A neutral missing Si atom (v_Si) in cobalt nickel ruthenium silicide Co₂NiRuSi₈ (space group #69) (24-atom host supercell) was studied in PBEsol, where its avg. 1NN radial relaxation around the defect (+ outward, − inward) equals -0.015 angstrom and its largest atomic shift in the host crystal equals 0.191 angstrom.
Neutral Ga on the Al site (Ga_Al) (10-fold site) in palladium gallium aluminum germanide PdGa₂Al₂Ge (space group #160) (24-atom host supercell) was studied in PBEsol, where its avg. 1NN radial relaxation around the defect (+ outward, − inward) equals 0.007 angstrom and its largest atomic shift in the host crystal equals 0.029 angstrom.
Within r2SCAN, a neutral missing Hg atom (v_Hg) (next to 4 Te) in Hg₃STe₂ (space group #156) (24-atom host supercell) is found to have an avg. 1NN radial relaxation around the defect (+ outward, − inward) of -0.289 angstrom and a largest atomic shift in the host crystal of 0.327 angstrom.
Within r2SCAN, a neutral missing N atom (v_N) (site 2 of 6) in indium gallium aluminum nitride In₃GaAl₂N₆ (space group #156) (36-atom host supercell) is found to have an avg. 1NN radial relaxation around the defect (+ outward, − inward) of 0.039 angstrom and a largest atomic shift in the host crystal of 0.057 angstrom.
Within r2SCAN, neutral Nb on the Mo site (Nb_Mo) in niobium molybdenum carbide NbMoC₂ (space group #164) (36-atom host supercell) is found to have an avg. 1NN radial relaxation around the defect (+ outward, − inward) of 0.024 angstrom and a largest atomic shift in the host crystal of 0.078 angstrom.
A neutral missing Se atom (v_Se) in stannite-type SnHgCu₂Se₄ (32-atom host supercell) was studied in PBEsol, where its avg. 1NN radial relaxation around the defect (+ outward, − inward) equals -0.414 angstrom and its largest atomic shift in the host crystal equals 2.278 angstrom.
Within PBEsol, a neutral Pd-on-As antisite in Pd5InAs (space group P4/mmm) (28-atom cell) is found to have an avg. 1NN radial relaxation around the defect (+ outward, − inward) of 0.082 angstrom and a largest atomic shift in the host crystal of 0.084 angstrom.
A neutral missing Sb atom (v_Sb) (site 4 of 5) in Ga₆AsSb₅ (space group #6) (24-atom host supercell) was studied in PBEsol, where its avg. 1NN radial relaxation around the defect (+ outward, − inward) equals -0.312 angstrom and its largest atomic shift in the host crystal equals 1.009 angstrom.
Within rev-vdW-DF2, a neutral missing Te atom (v_Te) (site 3 of 7) in GeBiSb₃Te₇ (space group #156) (36-atom host supercell) is found to have an avg. 1NN radial relaxation around the defect (+ outward, − inward) of -0.172 angstrom and a largest atomic shift in the host crystal of 0.179 angstrom.
Within r2SCAN, a neutral missing Ge atom (v_Ge) (4-fold site) in ordered Ge₁.₅Si₁.₅N₄ (space group #44) (28-atom host supercell) (remark: doubtful: the cell, or its vacuum, may be too small for this result) is found to have an avg. 1NN radial relaxation around the defect (+ outward, − inward) of 0.244 angstrom and a largest atomic shift in the host crystal of 0.372 angstrom.
Within PBEsol, neutral Si on the Ge site (Si_Ge) (site 1 of 6) in SnSi₂Ge₃ (space group #1) (24-atom host supercell) is found to have an avg. 1NN radial relaxation around the defect (+ outward, − inward) of -0.035 angstrom and a largest atomic shift in the host crystal of 0.040 angstrom.
Within PBE, a neutral missing P atom (v_P) (site 4 of 5) in AlB₄P₅ (space group #8) (30-atom host supercell) is found to have an avg. 1NN radial relaxation around the defect (+ outward, − inward) of 0.308 angstrom and a largest atomic shift in the host crystal of 0.401 angstrom.
A neutral missing Bi atom (v_Bi) (site 2 of 4) in ordered Bi₂PTe₂.₅Se₀.₅ (space group #156) (36-atom host supercell) was studied in PBEsol, where its avg. 1NN radial relaxation around the defect (+ outward, − inward) equals 0.029 angstrom and its largest atomic shift in the host crystal equals 0.184 angstrom.
A neutral Ge vacancy (14-fold site) in TiNbGe4 (space group F222) (36-atom cell) was studied in r2SCAN, where its avg. 1NN radial relaxation around the defect (+ outward, − inward) equals -0.059 angstrom and its largest atomic shift in the host crystal equals 0.261 angstrom.
Within PBEsol, a neutral missing Ga atom (v_Ga) in hexagonal gallium(III) nitride (36-atom host supercell) is found to have an avg. 1NN radial relaxation around the defect (+ outward, − inward) of 0.184 angstrom and a largest atomic shift in the host crystal of 0.212 angstrom.
A neutral missing Mo atom (v_Mo) (site 1 of 4) in ordered MoS₁.₂₅Te₀.₇₅ (space group #156) (36-atom host supercell) was studied in r²SCAN+D3(BJ), where its avg. 1NN radial relaxation around the defect (+ outward, − inward) equals -0.016 angstrom and its largest atomic shift in the host crystal equals 0.215 angstrom.
A neutral Al-on-Bi antisite in rhombohedral BiAlO3 (space group R3c) (40-atom cell) was studied in PBEsol, where its avg. 1NN radial relaxation around the defect (+ outward, − inward) equals -0.252 angstrom and its largest atomic shift in the host crystal equals 0.434 angstrom.
Within PBE, a neutral missing O atom (v_O) (site 3 of 3) in ordered Sn₀.₇₅Ge₀.₂₅O₂ (space group #65) (24-atom host supercell) is found to have an avg. 1NN radial relaxation around the defect (+ outward, − inward) of -0.078 angstrom and a largest atomic shift in the host crystal of 0.092 angstrom.
Within PBEsol, a neutral missing Li atom (v_Li) in ordered K₀.₅Na₀.₅LiTe (space group #51) (24-atom host supercell) is found to have an avg. 1NN radial relaxation around the defect (+ outward, − inward) of 0.031 angstrom and a largest atomic shift in the host crystal of 0.149 angstrom.
A neutral Cr-on-Mn antisite in MnCr2S4 (space group Fd-3m) (28-atom cell) was studied in PBEsol, where its avg. 1NN radial relaxation around the defect (+ outward, − inward) equals -0.011 angstrom and its largest atomic shift in the host crystal equals 0.014 angstrom.
A neutral missing La atom (v_La) in BaMg₄La intermetallic (space group #216) (24-atom host supercell) was studied in PBEsol, where its avg. 1NN radial relaxation around the defect (+ outward, − inward) equals 0.043 angstrom and its largest atomic shift in the host crystal equals 0.126 angstrom.
Within r2SCAN, neutral Y on the Sc site (Y_Sc) in yttrium scandate (space group #2) (30-atom host supercell) is found to have an avg. 1NN radial relaxation around the defect (+ outward, − inward) of 0.078 angstrom and a largest atomic shift in the host crystal of 0.238 angstrom.
Neutral Co on the Si site (Co_Si) (next to 4 Ni) in cobalt nickel silicide CoNiSi₄ (space group #166) (48-atom host supercell) was studied in PBE, where its avg. 1NN radial relaxation around the defect (+ outward, − inward) equals 0.085 angstrom and its largest atomic shift in the host crystal equals 0.126 angstrom.
A neutral missing O atom (v_O) (site 2 of 4) in potassium tantalum niobium oxide K₃Ta₂NbO₉ (space group #123) (30-atom host supercell) was studied in PBEsol, where its avg. 1NN radial relaxation around the defect (+ outward, − inward) equals 0.161 angstrom and its largest atomic shift in the host crystal equals 0.166 angstrom.
A neutral missing O atom (v_O) (site 3 of 6) in magnesium cadmium zinc oxide MgCdZn₄O₆ (space group #156) (36-atom host supercell) was studied in r2SCAN, where its avg. 1NN radial relaxation around the defect (+ outward, − inward) equals -0.199 angstrom and its largest atomic shift in the host crystal equals 0.331 angstrom.
Within PBEsol, a neutral O vacancy (next to 1 Hf and 2 Ti) in HfTiO4 (space group I-4m2) (30-atom cell) is found to have an avg. 1NN radial relaxation around the defect (+ outward, − inward) of 0.174 angstrom and a largest atomic shift in the host crystal of 0.198 angstrom.
A neutral Nb vacancy in GaNb4Se8 (space group F-43m) (26-atom cell) was studied in PBE, where its avg. 1NN radial relaxation around the defect (+ outward, − inward) equals 0.003 angstrom and its largest atomic shift in the host crystal equals 0.152 angstrom.
Within PBE+D3(BJ), a neutral missing Se atom (v_Se) in 1T-titanium diselenide (27-atom host supercell) is found to have an avg. 1NN radial relaxation around the defect (+ outward, − inward) of 0.283 angstrom and a largest atomic shift in the host crystal of 0.285 angstrom.
Within PBE+D3(BJ), a neutral missing Hf atom (v_Hf) in HfSTe (space group #156) (27-atom host supercell) is found to have an avg. 1NN radial relaxation around the defect (+ outward, − inward) of 0.093 angstrom and a largest atomic shift in the host crystal of 0.102 angstrom.
A neutral missing N atom (v_N) (site 2 of 2) in orthorhombic magnesium germanium nitride (32-atom host supercell) was studied in PBEsol, where its avg. 1NN radial relaxation around the defect (+ outward, − inward) equals -0.032 angstrom and its largest atomic shift in the host crystal equals 0.098 angstrom.
Within r2SCAN, a neutral N vacancy (site 4 of 8) in SnGe3Si2N8 (space group Pm) (28-atom cell) is found to have an avg. 1NN radial relaxation around the defect (+ outward, − inward) of 0.149 angstrom and a largest atomic shift in the host crystal of 0.858 angstrom.
Within PBE+D3(BJ), a neutral missing Ga atom (v_Ga) (site 2 of 3) in ordered In₀.₂₅Ga₀.₇₅Te (space group #156) (32-atom host supercell) is found to have an avg. 1NN radial relaxation around the defect (+ outward, − inward) of -0.509 angstrom and a largest atomic shift in the host crystal of 1.231 angstrom.